Within r²SCAN, Ru₆Ge₂Si [No. 174] ((0001) biaxial strain, ε∥ = +1%, ε⊥ = 0) is found to have a D(E) averaged from about 0.2 eV below to about 0.2 eV above EF of 0.726 states/eV per atom.

Within RPBE+SOC, Pd [No. 225] (at 7.5 GPa) is found to have a D(E) averaged from about 0.2 eV below to about 0.2 eV above EF of 1.965 states/eV per atom and an average vF of 3.009 10⁵ m/s.